Computed values

monoclinic In$_{2}$Ga$_{2}$AsP$_{2}$Sb (#3) by r2SCAN → a-axis lattice constant 5.877 Å, lattice parameter b 5.932 Å, c 5.890 Å, crystal density 5.077 g/cm³, average nearest-neighbor distance ⟨d$_{NN}$⟩ 2.492 Å, β (conventional cell) 90.26 °
tetragonal GaBP$_{2}$ (#115), uniaxial strain ε = +0.5% along [001] by PBEsol+D3 → calculated band gap 0.28 eV